First-principles data

ωB97M-V//r²SCAN+rVV10 predicts that the reaction Ru(C5H5)(CO)2* + H2 → RuH(C5H5)(CO)2* + H* (with that H on an atom that held the fragment) on β-Si3N4(0001) with 6.0 OH and 6.0 NH per nm², carrying the product of O-H* + RuCpEt(CO)2 → O-Ru(C5H5)(CO)2* + C2H6 (1.50 nm² cell) (remark: not checked against measurements; a product has no bond to the surface, and might desorb; other bonds change too; the slab has a lower form) has an energy change from isolated reactants to adsorbed products, surface annealed of -0.87 eV. HSE06-D3(BJ)//r²SCAN+rVV10 predicts that the reaction Ge-H* + MoOCl4 → Ge-(MoOCl4·H)* on Ge(100)-(2×1), with one H on each dimer atom (1.28 nm² cell) (remark: r2SCAN+rVV10 missed its lab check on barriers; a higher saddle may lie on the way; an electron probably moves on adsorption; its electronic state is in doubt) has an activation barrier from the adsorbed state of 1.11 eV. transition-state theory on optB88-vdW//r²SCAN+rVV10 predicts that the reaction Hf(NEtMe)4 → HfC12H32N4(H)* (in which the surface's O-H bond parts, with what it took from the surface in brackets; Hf(NEtMe)4 = tetrakis(ethylmethylamido)hafnium) at a full inhibitor layer of aniline (bound by aniline + OH* → C6H6N* + H2O; 4.2 per nm²), less one molecule per cell, on amorphous HfO2 with 6.7 OH per 100 Å² of surface (lateral cell area 1.19 nm², under 10 Pa of gas) (remark: not checked against measurements; one patch of a glass that a learned potential made; with estimated vibrations) has a common logarithm of the rate coefficient for the reverse process (per second) at 250 °C of 9.1. transition-state theory on optB88-vdW//r²SCAN+rVV10 gives tricarbonyl(trimethylenemethane)ruthenium adsorbed on a full inhibitor layer of pinacolborane (bound by HBpin → BC6H12O2* + ½ H2; 2.5 per nm²) on clean Ru(0001) (1.57 nm² supercell) (remark: not checked against measurements; with estimated vibrations) a log10 of the rate coefficient for molecular desorption in s⁻¹ at 150 °C of 12.4. rev-vdW-DF2//r²SCAN+rVV10 predicts that the reaction Mo(CO)3(cht·H)* + H2 → Mo(CO)2(cht·H)(H2)* + CO on methylated amorphous SiO2 (a model of SiOCH), with 2.8 Si-CH3 and 1.4 OH per nm², carrying the product of O-H* + Mo(cht)(CO)3 → O-Mo(CO)3(cht·H)* (1.45 nm² cell) (remark: not checked against measurements; an unconfirmed saddle; one patch of a glass that a learned potential made; the ligand could probably leave far faster unaided; the precursor's own reaction is doubtful; the slab may have a lower form) has an activation barrier from the adsorbed state of 0.94 eV and a TS energy relative to separated reactants of 0.86 eV. r²SCAN+rVV10 gives the reaction Ru(CO)3(dmbd·H)* + H2 → RuH(CO)3(dmbd·H)* + H* (with that H on an atom that held the fragment) on TiN(111), with a full layer of O in the places of the next N, and H on one O in three, carrying the product of O-H* + Ru(dmbd)(CO)3 → O-Ru(CO)3(dmbd·H)* (0.93 nm² supercell) a H-O distance of the bond formed in the reaction, in the product geometry of 0.99 Å and a Ru-H distance of the bond formed in the reaction, in the product geometry of 1.67 Å. r²SCAN+rVV10 gives the reaction Hf(OiPr)4 → C12H27HfO4* + H* (by C-H scission; Hf(OiPr)4 = tetraisopropoxohafnium) at a full inhibitor layer of aniline (bound by aniline → C6H6N* + ½ H2; 2.7 per nm²) on clean W(110) (1.48 nm² supercell) an atoms-in-molecules (AIM) charge of the reacting C atom at the transition state of -0.21 e and an atoms-in-molecules (AIM) charge of the reacting H atom at the transition state of -0.15 e. transition-state theory on optB88-vdW//r²SCAN+rVV10 predicts that bis(ethylcyclopentadienyl)ruthenium adsorbed on a full inhibitor layer of (dimethylamino)dimethyl(octyl)silane (bound by SiMe2(nOct)(NMe2) → SiC12H28N* + ½ H2; 1.3 per nm²) on bare Cu(111) (1.48 nm² cell, gas at 10 Pa) (remark: not checked against measurements; with estimated vibrations) has a lg θ_eq for molecular adsorption at 250 °C, with no reactions considered of -5.8. transition-state theory on r²SCAN+rVV10 predicts that butanal adsorbed on distorted cubic TaN(100), bare (lateral cell area 1.54 nm², under 10 Pa of gas) (remark: not checked against measurements; a bond of the adsorbed molecule is much longer than in the gas; its electronic state is in doubt; the ideal slab's distortion is peculiar to this cell) has a lg θ_eq for molecular adsorption at 250 °C, with no reactions considered of 0.0. transition-state theory on HSE06-D3(BJ)//r²SCAN+rVV10 gives the reaction O-H* + Mo(cht)(CO)3 → O-Mo(CO)3(cht·H)* (Mo(cht)(CO)3 = tricarbonyl(cycloheptatriene)molybdenum) on amorphous WO3 with 4.1 × 10¹⁴ OH/cm² (model of W native oxide) (lateral cell area 1.46 nm², under 10 Pa of gas) (remark: r2SCAN+rVV10 missed its lab check on sticking probabilities; a lower path may exist; one patch of a glass that a learned potential made) an Arrhenius E_a of the reaction from the adsorbed state at 250 °C of 0.65 eV, a common logarithm of the forward reaction rate coefficient (per second, from the adsorbed state) at 250 °C of 6.3, a common logarithm of the rate coefficient for the reverse process (per second) at 250 °C of 2.9 and a log10(forward TOF / s⁻¹) at 250 °C, without the back reaction of -0.8. transition-state theory on rev-vdW-DF2//r²SCAN+rVV10 predicts that the reaction [C4H9S]* + MoCl5 → Cl* + [C4H9S]MoCl4 at a full inhibitor layer of butanethiol (bound by BuSH + OH* → C4H9S* + H2O; 3.8 per nm²) on model ruthenium native oxide, disordered RuO2 on Ru(0001), OH density 3.8 per nm² (lateral cell area 1.57 nm², under 10 Pa of gas) (remark: not checked against measurements; an unconfirmed saddle; its electronic state is in doubt; one patch of a glass that a learned potential made; the adsorbed precursor is ionized, so this holds only at about one per cell; with estimated vibrations) has an Arrhenius E_a of the reaction from the adsorbed state at 400 °C of 0.30 eV and a common logarithm of the forward reaction rate coefficient (per second, from the adsorbed state) at 400 °C of 8.8. transition-state theory on optB88-vdW//r²SCAN+rVV10 predicts that the reaction C2F3O* + H2 → C2HF3O + H* at a full inhibitor layer of CF3COOH (bound by CF3COOH → C2OF3* + O* + ½ H2; 3.9 per nm²) on clean Mo(110) (lateral cell area 1.54 nm², under 10 Pa of gas) (remark: r2SCAN+rVV10 missed its lab check on layers' densities and losses; a lower path may exist) has a common logarithm of the rate coefficient for the reverse process (per second) at 250 °C of 6.4 and a lg of the reactive collision probability at the surface at 250 °C of -9.4. transition-state theory on rev-vdW-DF2//r²SCAN+rVV10 gives the reaction O-[C3H9Si]* + HfCl4 → O-HfCl3* + [C3H9Si]Cl at a full inhibitor layer of (dimethylamino)trimethylsilane (bound by SiMe3(NMe2) + H* → SiC3H9* + C2H7N; 3.4 per nm²), less one molecule per cell, on (OH + H)/Si(100)-(2×1) (1 OH and 1 H per dimer, all OH on the same side of the row) (lateral cell area 1.18 nm², under 10 Pa of gas) (remark: not checked against measurements; with estimated vibrations) a log10 of the net turnover frequency in s⁻¹ at 150 °C, neglecting competing reactions of -15.5, a log10 of the net turnover frequency in s⁻¹ at 250 °C, neglecting competing reactions of -12.8 and a log10 of the net turnover frequency in s⁻¹ at 350 °C, neglecting competing reactions of -10.9. transition-state theory on r²SCAN+rVV10 predicts that bis(cyclopentadienyl)dimethylhafnium adsorbed on clean Co(0001) (0.84 nm² supercell) has an Arrhenius desorption activation energy of the intact molecule at 250 °C of 1.29 eV, a log10(A_des / s⁻¹) for molecular desorption at 250 °C of 18.6, a log10 of the rate coefficient for molecular desorption in s⁻¹ at 150 °C of 3.2, a log10 of the rate coefficient for molecular desorption in s⁻¹ at 250 °C of 6.1, a log10 of the rate coefficient for molecular desorption in s⁻¹ at 350 °C of 8.1 and a log10 of the rate coefficient for molecular desorption in s⁻¹ at 450 °C of 9.5.